First-principles data

Compound  Symmetry  Functional  CBM effective mass [mₑ]
C13H14N2O4S2  P21  r2SCAN+rVV10  4.80
BaBeTh2N4  Cmcm, orthorhombic  DFT-r2SCAN  0.54
Rb2NaSbCl6  Fm-3m, cubic  r2SCAN+rVV10  0.62
HgMnI2  R-3m, rhombohedral  r2SCAN+U+rVV10  1.20
KNaAgBr3  P21/m  r2SCAN+rVV10  0.53
Sr2PAt  R-3m, rhombohedral  r2SCAN+rVV10  0.45
Fr2LiTmAt6  Fm-3m, cubic  r2SCAN+rVV10  1.30
CsRb2Sn2F7  C2/m  DFT-r2SCAN  0.76